DFT results

According to HISS, an N dangling bond (backed by two Si) with Se in place of the N near the interface of Si3N4 on the polar faces of Al0.25Ga0.75N (1.8 Å into the amorphous Si3N4 from interface 2, the N face, (000-1), of Al0.25Ga0.75N against Si3N4) (remark: one site in one model; the glass itself may hold the carrier; the same calculation in HSE06 missed its lab check) has a +2/+1 trap level above the Al0.25Ga0.75N valence band edge of 0.83 eV.